Calculated properties

Q: What does DFT (LDA) give for tetragonal PbTiO3 [P4mm, #99]?
A: The frequency of the lowest Γ-point optical mode (negative values denote imaginary frequencies) is 79.67 cm-1.

Task: estimate the DFT-PBE result for RbTaO3 (rubidium tantalum oxide) [Amm2, #38] (at the lattice parameters of KTaO3).
Answer: frequency of the lowest Γ-point optical mode (negative values denote imaginary frequencies) 49.05 cm-1, ⟨ε∞⟩ 5.574 and long-wavelength refractive index n∞ averaged over polarisation directions 2.361

Q: What does MACE-MPA-0 (machine-learned potential) give for L12 ScGa3 [Pm-3m]?
A: The frequency of the lowest Γ-point optical mode (negative values denote imaginary frequencies) is 113.7 cm-1.

Q: What does DFT-PBEsol give for CuGaS2 [P63/mmc]?
A: The frequency of the lowest Γ-point optical mode (negative values denote imaginary frequencies) is 22.35 cm-1.

Task: estimate the MACE-MPA-0 (machine-learned potential) result for zinc blende GaSb [F-43m, #216] ((001) biaxial strain, ε = +4.5%).
Answer: frequency of the lowest Γ-point optical mode (negative values denote imaginary frequencies) 184.5 cm-1

Q: What does EAM (force field) give for intermetallic AgCuAl3 [R3m, #160]?
A: The frequency of the lowest Γ-point optical mode (negative values denote imaginary frequencies) is 64.34 cm-1.

Task: estimate the DFT-PBE result for 2H-SiC [P63mc] (+0.5% biaxial strain in the (0001) plane).
Answer: frequency of the lowest Γ-point optical mode (negative values denote imaginary frequencies) 257.3 cm-1 and ⟨ε∞⟩ 7.098
Measurements on unstrained SiC (2H, P63mc) find an electronic permittivity of 6.84 (along c).

Q: What does MACE-MPA-0 (machine-learned potential) give for BiIn3O6 (bismuth indium oxide) [R3, #146]?
A: The frequency of the lowest Γ-point optical mode (negative values denote imaginary frequencies) is 99.06 cm-1.